DFT results

Formula	System	Theory	Result
gaseous W(CO)5(NMe3)⁻	doublet, anion of: pentacarbonyl(trimethylamine)tungsten	ωB97X-D3(BJ)	Hirshfeld charge q(W) 0.01 e; lowest Hirshfeld charge on any carbonyl ligand -0.22 e; maximum Hirshfeld ligand charge q_max(CO) -0.21 e; trimethylamine ligand Hirshfeld charge 0.04 e; W Hirshfeld spin population 0.11; lowest spin population on any one carbonyl ligand from Hirshfeld analysis -0.07
gaseous W(vtms)(CO)4⁻	doublet, rearranged, anion of: tetracarbonyl(vinyltrimethylsilane)tungsten	ωB97X-D3(BJ)	Hirshfeld charge q(W) 0.06 e; W Hirshfeld spin population 0.31